First-principles data

According to HSE06, a neutral Zn-site vacancy (VZn) (next to 6 Al and 3 Mg) in trigonal AlZnMg (P31m) (pure-element reservoirs, 27-atom supercell) (remark: doubtful: it includes the strain energy of another functional's geometry) has a formation energy of 0.8 eV.
According to vdW-DF-cx, tetragonal Sn2CsBr5 (I4/mcm) has an enthalpy of formation of -1.4 eV atom⁻¹.